## Fe₃Ni₁₂Rh (space group P4/mmm, No. 123)
DFT (r2SCAN) results
heat of formation: -0.1 eV per atom

## Ti3Zn3N (space group Fd-3m)
DFT (r2SCAN) results
heat of formation: -0.8 eV per atom

## Mn₂Ge₃O₈ (space group P4₃32, No. 212)
r2SCAN+U results
heat of formation: -2.0 eV per atom

## defect chalcopyrite zinc thiogallate (space group I-4, No. 82)
r2SCANh results
heat of formation: -0.9 eV per atom